When the (112) facet of Cr8 Lu1 O48 Te8 Y7 (P-1) is calculated with r2SCAN+U (remark: may be polar), the surface energy per unit area is 1.36 J m⁻².
When Ni16 O32 Si1 Ti7 (P-43m) is calculated with HSE06, the calculated electronic band gap is 4.33 eV.